Simulation summary

Crystal  Symmetry  Method  Incompressibility [GPa]
LaIr₃Ga₂  P6/mmm  r²SCAN  183